Simulation summary

| Crystal | Space group | System | Functional | Remark | Result |
|---|---|---|---|---|---|
| Cu$_{7}$Ti | Fm$\bar{3}$m, no. 225 | - | r2SCAN | - | net magnetic moment μ 0.12 μB/atom |
| P$_{2}$YZr | R$\bar{3}$m, no. 166 | - | LDA (VWN) | - | density of states N(E) averaged over approximately E$_{F}$ ± 0.2 eV 0.399 states/eV per atom; ⟨v$_{F}$⟩ 6.109 10⁵ m/s |
| LuO$_{4}$Sb | P2/c, no. 13 | - | HSE06 | - | calculated direct band gap 4.234 eV |
| CaGeTe$_{2}$ | R$\bar{3}$m, no. 166 | - | mTASK | - | hole conductivity effective mass (directional harmonic mean) 0.569 m_0 |
| BaIn2H2 | P-3m1 | - | PET-OMAD-S (machine-learned potential) | - | Voigt–Reuss–Hill shear modulus 26.91 GPa; Hill-averaged Young's modulus 63.43 GPa; C11 92.78 GPa; C12 28.55 GPa; C13 12.39 GPa; C33 37.99 GPa |
| Ba4N2HBr | R-3m | - | PBEsol | - | electron effective mass 0.72 m_0 |
| MoSi | P213 | - | MGGAC | - | density of states N(E) averaged over approximately E$_{F}$ ± 0.2 eV 0.615 states/eV per atom |
| Ag$_{2}$O$_{4}$PTl | I$\bar{4}$2m, no. 121 | - | HSEsol | - | calculated band gap 3.14 eV |
| monoclinic Ba3OSSe3Si | Cm | - | LDA | - | calculated band gap 2.60 eV |
| Rh$_{5}$W$_{3}$ | Amm2, no. 38 | at a pressure of 6 GPa | r2SCAN | - | length of lattice vector a 4.365 Å; b 5.431 Å; lattice parameter c 9.504 Å; density 15.71 g cm⁻³; average nearest-neighbor distance ⟨d$_{NN}$⟩ 2.681 Å; minimum first-shell coordination distance d$_{min}$ of W 2.676 Å |
| MnRh2Al3 | P4/mmm | -0.75% biaxial strain in the (001) plane | PBEsol | without LO-TO splitting | highest phonon wavenumber at q = 0 (without LO–TO splitting) 410 cm⁻¹ |
| W3Se2Te4 | P-6m2 | -1.6% uniaxial strain along [0001] | r²SCAN+rVV10 | - | length of lattice vector a 3.455 Å; lattice parameter c 21.19 Å; density 9.248 g cm⁻³; average nearest-neighbor distance ⟨d$_{NN}$⟩ 2.660 Å; minimum first-shell coordination distance d$_{min}$ of Te 2.707 Å; distance from tellurium to the furthest atom in its first coordination sphere 2.707 Å |